pyrrolidine adsorbed on α-cristobalite SiO2(101) with 4.9 single silanols per nm², coverage 0.61 per nm², intact | rev-vdW-DF2//r2SCAN+rVV10 (remark: the same calculation in r2SCAN+rVV10 missed its lab check) | adsorption energy E_ads (negative = exothermic): -0.99 eV